CaNiCuSi2 (space group I-4m2), neutral N interstitial, 25-atom cell, from the pure elements by DFT-PBEsol → formation enthalpy -0.78 eV
orthorhombic NiPt₃Fe₈ (space group #47), Va_{Ni}[0], 48-atom cell, from the pure elements by r²SCAN+rVV10 (remark: doubtful: it includes the strain energy of another functional's geometry) → formation enthalpy 1.82 eV
tetragonal PdCoTi₄ (space group #123), Va_{Co}[0], 24-atom cell, from the pure elements by PET-OMat-S (machine-learned potential) → formation enthalpy 1.67 eV
triclinic AgCN₄H₄ (space group #2), Va_{H}[0] (site 3 of 4), 40-atom cell, from the pure elements by r²SCAN+D4 → formation enthalpy 1.88 eV
trigonal WLi₂F₆ (space group #162), W_{Li}[0], 27-atom cell, from the pure elements by DFT (LDA) → formation enthalpy 9.06 eV
tetragonal PtZr₂Mg (space group #99), Va_{Zr}[0] (13-fold site), 32-atom cell, from the pure elements by hybrid DFT (HSE06) (remark: doubtful: it includes the strain energy of another functional's geometry) → formation enthalpy 4.00 eV
tetragonal Zn₂SrBa (space group #123), Sr_{Ba}[0], 32-atom cell, from the pure elements by DFT (r2SCAN) → formation enthalpy 0.01 eV
ZrTiAs2Te2 (space group Imm2), neutral Te-on-Ti antisite, 30-atom cell, from the pure elements by DFT (LDA) (remark: doubtful: it includes the strain energy of another functional's geometry) → formation enthalpy 4.06 eV
tetragonal TiNaK₂OF₅ (space group #107), Na_{K}[0], 30-atom cell, from the pure elements by DFT-PBEsol → formation enthalpy 0.70 eV
monoclinic InPt₃ (space group #12), Va_{Pt}[0] (site 1 of 3), 32-atom cell, In-rich by DFT (r2SCAN) → formation enthalpy 0.19 eV
rhombohedral AgPd₂RhMg₄ (space group #166), Ag_{Pd}[0], 32-atom cell, from the pure elements by DFT-PBEsol → formation enthalpy 0.96 eV
tetragonal CuPd₆Nb (space group #123), Cu_{Pd}[0] (next to 4 Cu and 8 Pd), 32-atom cell, from the pure elements by DFT (r2SCAN) → formation enthalpy 0.04 eV